DFT (PBEsol) run on Cd₆SSe₅ in Cmmm, No. 65, (100) surface, 8.4 Å slab finished: density of states within about 0.2 eV of the Fermi level = 0.236 states/eV per atom
r2SCAN+SOC run on La₃N₂S in P3̄m1, No. 164, (112̄0) surface, 3.8 Å slab finished: density of states within about 0.2 eV of the Fermi level = 0.627 states/eV per atom
HSE06+D3(BJ) run on TaNi2S3 in P21/m, sheet, 1 layer finished: density of states within about 0.2 eV of the Fermi level = 0.227 states/eV per atom
DFT (r2SCAN) run on Ti4Al3, (0001) film, about 11 Å thick, with Ga for the outermost Al (remark: doubtful: the cells may be in different spin or electronic states, so their differences needn't come from the stated change) finished: density of states within about 0.2 eV of the Fermi level = 0.656 states/eV per atom
DFT (LDA) run on VSnS₄ in C2/m, No. 12, nanosheet, 2 ML finished: density of states within about 0.2 eV of the Fermi level = 0.406 states/eV per atom, spin polarisation near the Fermi level = 58.18 %, largest spin moment on one atom = 0.832 μB
DFT (LDA) run on TiNb in Pm3̄m, No. 221, (110) surface, 13.7 Å slab finished: density of states within about 0.2 eV of the Fermi level = 1.737 states/eV per atom
HSE12s run on ZrNbRuC in P6̄m2, No. 187, (112̄0) surface, 6.2 Å slab finished: density of states within about 0.2 eV of the Fermi level = 0.445 states/eV per atom
hybrid DFT (HSE06) run on Sc₂ZrNiAu₂Al₃ in Amm2, No. 38, (010) surface, 12.5 Å slab finished: density of states within about 0.2 eV of the Fermi level = 0.515 states/eV per atom
hybrid DFT (HSE06) run on Sc₂CoSi₂ in C2/m, No. 12, (010) surface, 5.9 Å slab finished: density of states within about 0.2 eV of the Fermi level = 0.502 states/eV per atom
DFT (PBEsol) run on ZrTa₈Nb₂ in C2/m, No. 12, (001) surface, 21.4 Å slab finished: density of states within about 0.2 eV of the Fermi level = 1.331 states/eV per atom
DFT (r2SCAN) run on FeIr₂Ni₈ in C2/m, No. 12, (110) surface, 3.4 Å slab finished: density of states within about 0.2 eV of the Fermi level = 1.077 states/eV per atom, spin polarisation near the Fermi level = -66.75 %, largest spin moment on one atom = 3.241 μB
EV93 run on TiVMo2N4 in P3m1, (11-20) surface, 4.2 Å film finished: density of states within about 0.2 eV of the Fermi level = 0.488 states/eV per atom
TM run on LaYBi2 in R-3m, (11-20) surface, 6.8 Å film finished: density of states within about 0.2 eV of the Fermi level = 0.540 states/eV per atom
DFT (PBEsol) run on Au₂Cu₂Sn₃Bi in P3m1, No. 156, (112̄0) surface, 6.4 Å slab (remark: doubtful) finished: density of states within about 0.2 eV of the Fermi level = 0.478 states/eV per atom
r2SCAN+SOC run on PdPtGe in I4̄m2, No. 119 finished: density of states within about 0.2 eV of the Fermi level = 0.280 states/eV per atom, mean Fermi velocity = 9.637 10⁵ m/s
MVS run on CrNi₂ in I4/mmm, No. 139, (001) surface, 16.0 Å slab finished: density of states within about 0.2 eV of the Fermi level = 1.189 states/eV per atom